First-principles data

At the r2SCAN level, Co$_2$AlSi in No. 225 shows a modulus of rigidity of 123 GPa and a Young's modulus (Y) of 312 GPa.
According to r2SCAN, the (302) surface of Ba3AgCu2S3F3 in Pmmn has a surface energy per unit area of 0.47 J/m2.
At the HSEsol level, CdS$_2$ in the pyrite structure shows a calculated min. direct gap of 2.43 eV, a volumetric mass density of 4.75 g cm⁻³ and an energy above the lowest-energy combination of other phases of 49 meV atom⁻¹.
At the r2SCAN level, Ba$_5$Sn$_4$O$_{13}$ in No. 139 shows a ΔH$_f$ of -2.51 eV/atom.
At the an optimally tuned hybrid with spin-orbit coupling level, Ta2O5 in I4/mmm shows a calculated VBM–CBM gap of 3.27 eV. Measurements on Ta2O5 (phase not stated) find a band gap of 4.2 eV (300 K).
At the r²SCAN+rVV10 level, Li$_3$VO$_4$(010) in No. 31 shows an IP of 6.53 eV.
According to PBE0, Ba23Sr6BeO30 in P1 has a net spin moment of 0.00 μB per atom.
At the G₀W₀@r²SCAN level, Ba$_2$Ta$_2$O$_7$ in No. 139 shows a calculated G0W0 band gap of 4.10 eV.